Simulation summary

MoO2Cl2 adsorbed on bare ZrN(100), coverage 0.73 per nm², intact
functional: r2SCAN+rVV10
surface preparation energy (distortion to the adsorption geometry): 1.53 eV
molecular deformation energy on adsorption: 5.90 eV
interaction energy of adsorbate and substrate frozen in their adsorbed geometries: -14.08 eV
nonlocal correlation contribution to the adsorption energy (dispersion): -0.54 eV
change in zero-point vibrational energy on adsorption: 0.01 eV
largest harmonic wavenumber of the adsorbed species: 693 cm-1

HfCp(NMe2)3 adsorbed on Si0.5Ge0.5(100), with OH on each dimer's Si and H on its Ge, on alternate sides of the row, intact molecule, surface coverage 0.82 nm^-2
functional: r2SCAN+rVV10
remark: one random arrangement of the alloy
surface preparation energy (distortion to the adsorption geometry): 0.24 eV
molecular deformation energy on adsorption: 0.12 eV
interaction energy of adsorbate and substrate frozen in their adsorbed geometries: -1.39 eV
nonlocal correlation contribution to the adsorption energy (dispersion): -0.59 eV

MoCl5 adsorption on clean P4_2/mnm TiO2(110), intact molecule, surface coverage 0.87 nm^-2
functional: r2SCAN+rVV10
remark: at best metastable, as a reacted form is lower in r2SCAN+rVV10
surface preparation energy (distortion to the adsorption geometry): 0.10 eV
molecular deformation energy on adsorption: 0.05 eV
interaction energy of adsorbate and substrate frozen in their adsorbed geometries: -1.17 eV
nonlocal correlation contribution to the adsorption energy (dispersion): -0.49 eV
change in zero-point vibrational energy on adsorption: 0.03 eV
largest harmonic wavenumber of the adsorbed species: 474 cm-1

EtSH adsorbed on β-Si3N4(10-10) with 4.5 NH2 and 4.5 NH per nm², coverage 0.76 per nm², intact
functional: r2SCAN+rVV10
surface preparation energy (distortion to the adsorption geometry): 0.07 eV
molecular deformation energy on adsorption: 0.01 eV
interaction energy of adsorbate and substrate frozen in their adsorbed geometries: -0.67 eV
nonlocal correlation contribution to the adsorption energy (dispersion): -0.32 eV

MoO2Cl2 adsorbed on fluorinated bixbyite Y2O3(111), with 9.3 F per nm², coverage 0.52 per nm², intact
functional: r2SCAN+rVV10
remark: one of several forms of this termination
surface preparation energy (distortion to the adsorption geometry): 1.41 eV
molecular deformation energy on adsorption: 2.17 eV
interaction energy of adsorbate and substrate frozen in their adsorbed geometries: -5.80 eV
nonlocal correlation contribution to the adsorption energy (dispersion): -0.43 eV
change in zero-point vibrational energy on adsorption: 0.03 eV
largest harmonic wavenumber of the adsorbed species: 991 cm-1

TaCl5 at the clean hexagonal La2O3(0001) surface, intact molecule, surface coverage 0.83 nm^-2
functional: r2SCAN+rVV10
surface preparation energy (distortion to the adsorption geometry): 1.41 eV
molecular deformation energy on adsorption: 1.25 eV
interaction energy of adsorbate and substrate frozen in their adsorbed geometries: -6.08 eV
nonlocal correlation contribution to the adsorption energy (dispersion): -0.61 eV
change in zero-point vibrational energy on adsorption: 0.02 eV
largest harmonic wavenumber of the adsorbed species: 368 cm-1

OH/TiC(100), clean surface, intact molecule, surface coverage 0.82 nm^-2
functional: r2SCAN+rVV10
remark: at best metastable, as a reacted form is lower in r2SCAN+rVV10
surface preparation energy (distortion to the adsorption geometry): 0.76 eV
molecular deformation energy on adsorption: 0.01 eV
interaction energy of adsorbate and substrate frozen in their adsorbed geometries: -3.47 eV
nonlocal correlation contribution to the adsorption energy (dispersion): -0.08 eV
change in zero-point vibrational energy on adsorption: 0.10 eV
largest harmonic wavenumber of the adsorbed species: 3872 cm-1

NF3/In0.5Ga0.5As(110), clean surface, intact molecule, surface coverage 0.69 nm^-2
functional: r2SCAN+rVV10
remark: the alloy is an ordered stand-in; at best metastable, as a reacted form is lower in r2SCAN+rVV10
surface preparation energy (distortion to the adsorption geometry): 0.00 eV
molecular deformation energy on adsorption: 0.01 eV
interaction energy of adsorbate and substrate frozen in their adsorbed geometries: -0.27 eV
nonlocal correlation contribution to the adsorption energy (dispersion): -0.15 eV
change in zero-point vibrational energy on adsorption: 0.02 eV
largest harmonic wavenumber of the adsorbed species: 1050 cm-1

Pt(MeCp)Me3 adsorbed on amorphous InGaZnO4 with 6.9 OH per nm², coverage 0.86 per nm², intact
functional: r2SCAN+rVV10
remark: partly dissociated, with a bond stretched by over 18%; one small patch, and a learned potential made the glass; the surface is metastable, as it has a lower form; a bond of the surface opens
surface preparation energy (distortion to the adsorption geometry): 1.34 eV
molecular deformation energy on adsorption: 2.12 eV
interaction energy of adsorbate and substrate frozen in their adsorbed geometries: -4.53 eV
nonlocal correlation contribution to the adsorption energy (dispersion): -0.65 eV

hexafluoroacetylacetone (enol) adsorbed on a free monolayer of WSe2, coverage 0.66 per nm², intact
functional: r2SCAN+rVV10
surface preparation energy (distortion to the adsorption geometry): 0.00 eV
molecular deformation energy on adsorption: 0.02 eV
interaction energy of adsorbate and substrate frozen in their adsorbed geometries: -0.60 eV
nonlocal correlation contribution to the adsorption energy (dispersion): -0.45 eV

ZrCp(NMe2)3 adsorbed on Si(111), with one Cl on each top Si atom, coverage 0.87 per nm², intact
functional: r2SCAN+rVV10
remark: the gap nearly closes, so it's sensitive to the cell and method
surface preparation energy (distortion to the adsorption geometry): 0.00 eV
molecular deformation energy on adsorption: 0.03 eV
interaction energy of adsorbate and substrate frozen in their adsorbed geometries: -0.61 eV
nonlocal correlation contribution to the adsorption energy (dispersion): -0.49 eV

EtSH adsorbed on GaN(0001), with three Cl for every four top Ga atoms, intact molecule, surface coverage 0.95 nm^-2
functional: r2SCAN+rVV10
remark: the slab has an unscreened polarization field
surface preparation energy (distortion to the adsorption geometry): 0.00 eV
molecular deformation energy on adsorption: 0.03 eV
interaction energy of adsorbate and substrate frozen in their adsorbed geometries: -0.31 eV
nonlocal correlation contribution to the adsorption energy (dispersion): -0.20 eV